First-principles data

Q: What does r2SCAN on HSE06 geometries give for As on N's site next to Mn on Ga's site in wurtzite GaN (P63mc) (charge -1, spin 5/2, about C3v symmetry, nucleus: Mn with 3 N at 2.05 Å and 1 As at 2.35 Å, part of the defect and with the most spin) (remark: not checked against measurements)?
A: The CQ(⁵⁵Mn) is 37.9 MHz.